First-principles data

| Compound | Symmetry | Theory | mh* (harmonic average over directions) [m_e] |
|---|---|---|---|
| Ga₂BaS₂Te₂ | #66 | r²SCAN+D3(BJ)-ATM | 0.654 |
| Sr₂TeH₂ | #139 | DFT-LDA | 0.578 |